Calculated properties

r²SCAN predicts that MgN2O6 (No. 205) has a ΔEf of -0.94 eV/atom. In the lab, MgN2O6 (Pa-3) shows a formation enthalpy of -790.7 kJ/mol (298 K). r²SCAN gives AuLiF4 (No. 15) a ΔEf of -1.92 eV/atom. r²SCAN predicts that Zr9Se2 (I41/amd) has a ΔEf of -0.55 eV/atom. r²SCAN predicts that GaSrF5 (No. 15) has a ΔEf of -3.48 eV/atom.